Calculated properties

formula  symmetry  functional  result
trigonal In2Sn2Bi  P-3m1  r2SCAN+rVV10  electrons per atom (filled shells, Sn 5p) 2.2; band centre from the Fermi level (filled shells, Sn 5p) -3.33 eV; electrons per atom (filled shells, Bi 6s) 1.9; band centre from the Fermi level (filled shells, Bi 6s) -10.81 eV; electrons per atom (filled shells, Bi 6p) 3.0; band centre from the Fermi level (filled shells, Bi 6p) -3.06 eV
monoclinic SnN2Te2  C2/m  r2SCAN+rVV10  electrons per atom (filled shells, Te 5s) 1.8; band centre from the Fermi level (filled shells, Te 5s) -10.60 eV; electrons per atom (filled shells, Te 5p) 4.2; band centre from the Fermi level (filled shells, Te 5p) -1.98 eV
Zn(H2PO2)2·H2O  P21/c  r2SCAN meta-GGA  electrons per atom (filled shells, O 2p) 5.1; band centre from the valence band top (filled shells, O 2p) -2.81 eV
monoclinic K3NaMg2Pb2  Pm  r2SCAN meta-GGA  electrons per atom (filled shells, K 3p) 6.0; band centre from the Fermi level (filled shells, K 3p) -15.22 eV; electrons per atom (filled shells, Pb 6s) 1.8; band centre from the Fermi level (filled shells, Pb 6s) -8.11 eV; electrons per atom (filled shells, Pb 6p) 4.0; band centre from the Fermi level (filled shells, Pb 6p) -0.98 eV
K2Sb2SeS3  P1  r2SCAN+rVV10  electrons per atom (filled shells, K 3p) 6.0; band centre from the valence band top (filled shells, K 3p) -13.18 eV; electrons per atom (filled shells, Sb 5s) 1.8; band centre from the valence band top (filled shells, Sb 5s) -8.35 eV; electrons per atom (filled shells, Sb 5p) 2.5; electrons per atom (filled shells, Se 4p) 4.7
monoclinic K3La2AcSe6  C2/m  r2SCAN+rVV10  electrons per atom (filled shells, Ac 5f) 0.5; band centre from the valence band top (filled shells, Ac 5f) -1.72 eV; electrons per atom (filled shells, Se 4p) 4.9; band centre from the valence band top (filled shells, Se 4p) -0.98 eV
triclinic C6H18N16O6  P-1  r2SCAN+rVV10  electrons per atom (filled shells, N 2p) 3.5; band centre from the valence band top (filled shells, N 2p) -4.78 eV
tetragonal Pt2NiSn  I4/mmm  r2SCAN meta-GGA  electrons per atom (filled shells, Pt 5d) 9.1; band centre from the Fermi level (filled shells, Pt 5d) -3.76 eV; electrons per atom (filled shells, Ni 3d) 8.9; band centre from the Fermi level (filled shells, Ni 3d) -1.22 eV; electrons per atom (filled shells, Sn 5s) 1.4; band centre from the Fermi level (filled shells, Sn 5s) -8.94 eV
hexagonal UCoAl4  P-62m  r2SCAN meta-GGA  electrons per atom (filled shells, Al 3p) 2.0; band centre from the Fermi level (filled shells, Al 3p) -3.69 eV
orthorhombic Y6Ru5Pt  Immm  r2SCAN meta-GGA  electrons per atom (filled shells, Y 4d) 2.0; band centre from the Fermi level (filled shells, Y 4d) -1.94 eV; electrons per atom (filled shells, Ru 4d) 7.5; band centre from the Fermi level (filled shells, Ru 4d) -1.45 eV; electrons per atom (filled shells, Pt 5d) 9.0; band centre from the Fermi level (filled shells, Pt 5d) -3.47 eV
BaUO4  Pbcm  r2SCAN meta-GGA  electrons per atom (filled shells, O 2p) 4.7; band centre from the valence band top (filled shells, O 2p) -1.97 eV
tetragonal Y10C3Bi4  I4/mmm  r2SCAN+rVV10  electrons per atom (filled shells, Y 4d) 2.1; electrons per atom (filled shells, C 2p) 3.3; band centre from the Fermi level (filled shells, C 2p) -2.76 eV; electrons per atom (filled shells, Bi 6s) 1.6; band centre from the Fermi level (filled shells, Bi 6s) -11.79 eV; electrons per atom (filled shells, Bi 6p) 3.8